DFT results

ordered HfSe₀.₅S₁.₅, 2D sheet by GGA-PBE → mean in-plane stiffness (2D Young's modulus) 74.54 N/m
WSTe, sheet by GGA-PBE → mean in-plane stiffness (2D Young's modulus) 111.6 N/m
BP, 2D sheet by GGA-PBEsol → mean in-plane stiffness (2D Young's modulus) 135.5 N/m
ZrWSe₄, 2D sheet by PET-OMat-S (machine-learned potential) → mean in-plane stiffness (2D Young's modulus) 63.55 N/m
Ga₆TeSe₅, 2D sheet by GGA-PBEsol → mean in-plane stiffness (2D Young's modulus) 68.42 N/m
SnGePI, 2D sheet by GGA-PBEsol → mean in-plane stiffness (2D Young's modulus) 63.44 N/m
SbI₃, 2D sheet by PET-OMat-S+D3(BJ) (machine-learned potential) → mean in-plane stiffness (2D Young's modulus) 14.24 N/m
SnC, 2D sheet by GGA-PBE → mean in-plane stiffness (2D Young's modulus) 99.18 N/m